First-principles data

| Crystal | Space group | Method | Result |
|---|---|---|---|
| Y2Au4Ga3Al | P-4m2 | r2SCAN | unscreened free-electron (Drude) plasma energy 5.72 eV; lowest of the three principal unscreened plasma energies 5.50 eV; lowest plasmon energy 13.59 eV; LSPR quality factor −ε′/ε″ (λ = 633 nm) 0.41; total solar absorptance of an opaque surface 38 %; daylight transmission at 10 nm thickness 33 % |
| Pd2PtSn2 | No. 36 | r2SCAN | unscreened free-electron (Drude) plasma energy 4.83 eV; lowest of the three principal unscreened plasma energies 3.50 eV; lowest plasmon energy 14.28 eV; LSPR quality factor −ε′/ε″ (λ = 633 nm) 0.12; total solar absorptance of an opaque surface 40 %; daylight transmission at 10 nm thickness 23 % |
| CoIr2Ni | No. 12 | r2SCAN | unscreened free-electron (Drude) plasma energy 6.88 eV; lowest of the three principal unscreened plasma energies 5.66 eV; LSPR quality factor −ε′/ε″ (λ = 633 nm) 0.60; total solar absorptance of an opaque surface 26 %; daylight transmission at 10 nm thickness 15 %; width of the energy range where the principal components of Re ε differ in sign 0.00 eV |
| La3Ru2Pd2Ge4 | Immm | r2SCAN | unscreened free-electron (Drude) plasma energy 2.63 eV; lowest of the three principal unscreened plasma energies 2.44 eV; lowest plasmon energy 12.98 eV; total solar absorptance of an opaque surface 49 %; daylight transmission at 10 nm thickness 32 %; width of the energy range where the principal components of Re ε differ in sign 0.00 eV |
| Cu6SnZn6 | No. 71 | r2SCAN | unscreened free-electron (Drude) plasma energy 5.22 eV; lowest of the three principal unscreened plasma energies 5.01 eV; lowest plasmon energy 13.15 eV; LSPR quality factor −ε′/ε″ (λ = 633 nm) 1.2; total solar absorptance of an opaque surface 22 %; daylight transmission at 10 nm thickness 17 % |
| κ-BHf9Mo4 | - | r2SCAN | unscreened free-electron (Drude) plasma energy 1.94 eV; lowest of the three principal unscreened plasma energies 1.71 eV; lowest plasmon energy 19.65 eV; total solar absorptance of an opaque surface 41 %; daylight transmission at 10 nm thickness 17 %; width of the energy range where the principal components of Re ε differ in sign 0.00 eV |
| CaGeRh2Si | No. 129 | r2SCAN | unscreened free-electron (Drude) plasma energy 3.96 eV; lowest of the three principal unscreened plasma energies 2.40 eV; lowest plasmon energy 17.88 eV; LSPR quality factor −ε′/ε″ (λ = 633 nm) 0.73; total solar absorptance of an opaque surface 37 %; daylight transmission at 10 nm thickness 38 % |
| MgPdAu | P63/mmc | r2SCAN | unscreened free-electron (Drude) plasma energy 7.04 eV; lowest of the three principal unscreened plasma energies 6.08 eV; LSPR quality factor −ε′/ε″ (λ = 633 nm) 0.68; total solar absorptance of an opaque surface 27 %; daylight transmission at 10 nm thickness 34 %; width of the energy range where the principal components of Re ε differ in sign 0.00 eV |
| BiPd2Ti | No. 123 | r2SCAN | unscreened free-electron (Drude) plasma energy 4.83 eV; lowest of the three principal unscreened plasma energies 3.83 eV; lowest plasmon energy 12.90 eV; LSPR quality factor −ε′/ε″ (λ = 633 nm) 0.04; total solar absorptance of an opaque surface 42 %; daylight transmission at 10 nm thickness 18 % |
| Se2V | No. 12 | r2SCAN+rVV10 | unscreened free-electron (Drude) plasma energy 1.93 eV; lowest of the three principal unscreened plasma energies 0.38 eV; lowest plasmon energy 6.88 eV; total solar absorptance of an opaque surface 58 %; daylight transmission at 10 nm thickness 42 %; width of the energy range where the principal components of Re ε differ in sign 0.00 eV |
| Pr3Tl5 | No. 63 | r2SCAN | unscreened free-electron (Drude) plasma energy 2.65 eV; lowest of the three principal unscreened plasma energies 2.41 eV; lowest plasmon energy 11.13 eV; LSPR quality factor −ε′/ε″ (λ = 633 nm) 0.02; total solar absorptance of an opaque surface 41 %; daylight transmission at 10 nm thickness 21 % |
| Ti2Rh | Cmcm | r2SCAN | unscreened free-electron (Drude) plasma energy 3.88 eV; lowest of the three principal unscreened plasma energies 2.75 eV; lowest plasmon energy 9.91 eV; LSPR quality factor −ε′/ε″ (λ = 633 nm) 0.23; total solar absorptance of an opaque surface 39 %; daylight transmission at 10 nm thickness 22 % |
| In3Zn | No. 62 | r2SCAN | unscreened free-electron (Drude) plasma energy 7.36 eV; lowest of the three principal unscreened plasma energies 7.23 eV; lowest plasmon energy 11.21 eV; LSPR quality factor −ε′/ε″ (λ = 633 nm) 2.2; total solar absorptance of an opaque surface 12 %; daylight transmission at 10 nm thickness 14 % |
| InSn4Te5 | No. 71 | r2SCAN+rVV10 | unscreened free-electron (Drude) plasma energy 2.80 eV; lowest of the three principal unscreened plasma energies 2.68 eV; lowest plasmon energy 14.58 eV; LSPR quality factor −ε′/ε″ (λ = 633 nm) 0.46; total solar absorptance of an opaque surface 35 %; daylight transmission at 10 nm thickness 13 % |
| SrPtBi | Pnma | r2SCAN+rVV10 | unscreened free-electron (Drude) plasma energy 3.08 eV; lowest of the three principal unscreened plasma energies 2.51 eV; lowest plasmon energy 12.04 eV; total solar absorptance of an opaque surface 53 %; daylight transmission at 10 nm thickness 31 %; width of the energy range where the principal components of Re ε differ in sign 0.00 eV |
| Ba2GaSn2 | C2/m | r2SCAN | unscreened free-electron (Drude) plasma energy 1.56 eV; lowest of the three principal unscreened plasma energies 1.15 eV; lowest plasmon energy 10.47 eV; total solar absorptance of an opaque surface 52 %; daylight transmission at 10 nm thickness 22 %; width of the energy range where the principal components of Re ε differ in sign 0.00 eV |
| Ca2PtAu | P21/m | r2SCAN | unscreened free-electron (Drude) plasma energy 4.36 eV; lowest of the three principal unscreened plasma energies 3.47 eV; lowest plasmon energy 1.27 eV; extent of the optically clear region above the plasmon energy 0.00 eV; total solar absorptance of an opaque surface 50 %; daylight transmission at 10 nm thickness 31 % |
| In2Ni8Sb | No. 12 | r2SCAN | unscreened free-electron (Drude) plasma energy 4.42 eV; lowest of the three principal unscreened plasma energies 4.24 eV; lowest plasmon energy 15.48 eV; LSPR quality factor −ε′/ε″ (λ = 633 nm) 0.44; total solar absorptance of an opaque surface 39 %; daylight transmission at 10 nm thickness 35 % |
| GaHfRuSc | No. 99 | r2SCAN | unscreened free-electron (Drude) plasma energy 3.10 eV; lowest of the three principal unscreened plasma energies 2.41 eV; lowest plasmon energy 14.38 eV; total solar absorptance of an opaque surface 45 %; daylight transmission at 10 nm thickness 18 %; width of the energy range where the principal components of Re ε differ in sign 0.00 eV |
| Mo3V2W4 | No. 164 | r2SCAN | unscreened free-electron (Drude) plasma energy 6.60 eV; lowest of the three principal unscreened plasma energies 6.39 eV; lowest plasmon energy 15.72 eV; LSPR quality factor −ε′/ε″ (λ = 633 nm) 0.05; total solar absorptance of an opaque surface 36 %; daylight transmission at 10 nm thickness 17 % |
| Nb2Si | No. 140 | r2SCAN | unscreened free-electron (Drude) plasma energy 3.41 eV; lowest of the three principal unscreened plasma energies 2.98 eV; lowest plasmon energy 20.59 eV; total solar absorptance of an opaque surface 42 %; daylight transmission at 10 nm thickness 18 %; width of the energy range where the principal components of Re ε differ in sign 0.00 eV |
| InSn3 | No. 11 | r2SCAN | unscreened free-electron (Drude) plasma energy 6.43 eV; lowest of the three principal unscreened plasma energies 5.66 eV; lowest plasmon energy 12.57 eV; LSPR quality factor −ε′/ε″ (λ = 633 nm) 1.2; total solar absorptance of an opaque surface 18 %; daylight transmission at 10 nm thickness 12 % |
| A15 Nb3Te | - | r2SCAN | unscreened free-electron (Drude) plasma energy 4.59 eV; lowest plasmon energy 20.59 eV; total solar absorptance of an opaque surface 39 %; daylight transmission at 10 nm thickness 11 %; interband ε2 averaged over 800–2500 nm 34 |
| SrPdZn2In | Imm2 | r2SCAN | unscreened free-electron (Drude) plasma energy 5.52 eV; lowest of the three principal unscreened plasma energies 4.38 eV; lowest plasmon energy 10.39 eV; LSPR quality factor −ε′/ε″ (λ = 633 nm) 1.6; total solar absorptance of an opaque surface 25 %; daylight transmission at 10 nm thickness 37 % |